| Compound | Symmetry | Case | Method | Remark | Defect formation energy [eV] |
|---|---|---|---|---|---|
| ScZrCu10 | Pmmm | neutral Cu vacancy (site 1 of 5), 24-atom cell, from the pure elements | optPBE-vdW | doubtful: it includes the strain energy of another functional's geometry | 0.60 |